Relaxed structures from a DFT study of Al on Hf's site next to W on Hf's site in HfZrO4 (Pc); polar orthorhombic phase, Hf and Zr in alternate (001) planes

They can include metastable forms, forms that only their symmetry keeps from distorting, and reference structures, such as a clean host or a free molecule. Many lattices were held, and may come from another functional. Learned potentials proposed many of the starting structures, and made any amorphous part.

A supercell with the defect (1 Al, 22 Hf, 96 O, 1 W and 24 Zr atoms, net moment 1 μB), relaxed in HSE06:
144
Lattice="-5.2731 -10.1022 5.0861 -5.25 5.0511 -10.1482 5.2808 -5.0511 -10.1641" pbc="T T T"
Zr -0.101 -1.087 -17.876
O -1.374 0.189 -16.565
O -1.409 -4.871 -16.484
O -0.727 -2.207 -16.058
Hf -2.416 -1.166 -15.265
Hf -2.435 -6.221 -15.211
Hf 0.175 -3.848 -15.249
Al -4.889 -8.776 -15.089
O -3.794 -5.21 -13.956
O -1.163 -4.866 -13.96
O -3.803 -0.179 -13.98
O -1.174 0.177 -14.007
O 0.71 -2.854 -13.453
O -1.904 -2.184 -13.48
O -4.541 -7.904 -13.45
O -1.9 -7.225 -13.426
O -4.54 -2.86 -13.433
Zr -2.757 -8.903 -12.677
Zr -5.381 -6.245 -12.667
Zr -0.137 -6.24 -12.68
Zr -2.763 -3.85 -12.681
Zr 2.458 -3.86 -12.696
Zr -0.144 -1.171 -12.7
Zr -2.791 1.192 -12.703
O 3.58 -5.183 -11.546
O -4.035 -10.279 -11.425
O -1.405 -9.927 -11.39
O -4.039 -5.221 -11.394
O 1.157 -5.234 -11.372
O -1.426 -4.873 -11.401
O -4.037 -0.158 -11.409
O -1.417 0.185 -11.426
O -3.353 -7.889 -10.888
O -0.73 -7.27 -10.879
O -5.971 -7.243 -10.859
O 1.901 -2.866 -10.892
O -3.356 -2.832 -10.89
O -5.977 -2.189 -10.851
O -0.729 -2.207 -10.912
O -3.404 2.275 -10.933
Hf -5.061 -8.915 -10.151
W 2.829 -6.228 -10.166
Hf 0.165 -3.869 -10.153
Hf -2.445 -1.171 -10.152
Hf -2.434 -11.286 -10.139
Hf 0.165 -8.927 -10.117
Hf -2.443 -6.229 -10.135
Hf -5.083 -3.876 -10.128
Hf -5.078 1.177 -10.135
O 4.141 -4.792 -9.079
O -3.809 -10.273 -8.894
O -1.164 -9.949 -8.862
O 1.517 -5.286 -8.923
O -3.801 -5.219 -8.87
O -6.439 -4.879 -8.862
O -1.157 -4.898 -8.876
O -3.814 -0.156 -8.886
O -6.448 0.207 -8.862
O -1.179 0.172 -8.894
O 3.325 -7.132 -8.485
O -1.912 -7.26 -8.356
O -7.178 -7.244 -8.351
O 0.724 -2.896 -8.368
O -1.904 -2.197 -8.379
O -4.545 2.23 -8.379
O -1.921 -12.293 -8.346
O -4.542 -7.921 -8.348
O 0.725 -7.921 -8.347
O -4.544 -2.854 -8.347
O -7.197 -2.177 -8.322
Zr 2.516 -3.863 -7.66
Zr -2.772 -8.938 -7.588
Zr 2.485 -8.905 -7.612
Zr -0.147 -6.253 -7.592
Zr -5.426 -6.248 -7.589
Zr -2.78 -3.858 -7.591
Zr -5.423 -1.189 -7.591
Zr -0.138 -1.194 -7.619
Zr -2.783 1.193 -7.592
Zr -0.145 -11.359 -7.54
Zr -8.106 -3.849 -7.53
O 1.229 -5.22 -6.361
O -4.052 -10.287 -6.338
O 1.226 -10.264 -6.336
O -1.409 -9.993 -6.306
O -4.066 -5.223 -6.314
O -9.514 -5.053 -6.26
O -6.737 -4.896 -6.306
O -1.42 -4.886 -6.323
O -4.06 -0.162 -6.33
O -1.409 0.173 -6.337
O -0.701 -12.479 -5.784
O -3.351 -7.908 -5.801
O 1.903 -7.882 -5.834
O -6.002 -7.261 -5.785
O -0.732 -7.276 -5.812
O 1.925 -2.854 -5.814
O -3.359 -2.839 -5.804
O -5.991 -2.21 -5.796
O -0.722 -2.21 -5.837
O -3.351 2.198 -5.792
O -8.641 -2.823 -5.739
Hf -2.409 -11.35 -5.051
Hf -5.079 -8.931 -5.07
Hf 0.186 -8.929 -5.061
Hf -2.452 -6.235 -5.059
Hf 0.193 -3.863 -5.077
Hf -2.44 -1.177 -5.057
Hf -7.74 -6.22 -5.03
Hf -5.085 -3.867 -5.049
O -3.814 -10.3 -3.816
O -1.17 -9.937 -3.802
O -9.066 -5.164 -3.808
O -3.808 -5.228 -3.792
O -6.436 -4.875 -3.783
O -1.182 -4.89 -3.807
O -3.824 -0.18 -3.8
O -1.174 0.189 -3.8
O -4.557 -7.921 -3.28
O -7.194 -7.226 -3.266
O -1.917 -7.248 -3.278
O -4.547 -2.865 -3.272
O 0.698 -2.864 -3.285
O -1.902 -2.221 -3.329
O -1.932 -12.255 -3.235
Zr -2.782 -8.933 -2.536
Zr -5.404 -6.238 -2.508
Zr -0.152 -6.243 -2.523
Zr -2.76 -3.859 -2.541
Zr -0.147 -1.162 -2.482
O -4.048 -10.284 -1.243
O -1.422 -9.91 -1.24
O -4.056 -5.168 -1.232
O -1.428 -4.871 -1.244
O -3.369 -7.879 -0.75
O -5.995 -7.262 -0.728
O -3.355 -2.727 -0.732
O -0.791 -2.216 -0.678
Hf -2.453 -11.277 0.019
Hf -5.085 -8.931 0.01
Hf -2.466 -6.234 0.027
O -3.824 -10.287 1.311
O -3.808 -5.204 1.284
O -4.549 -7.892 1.755
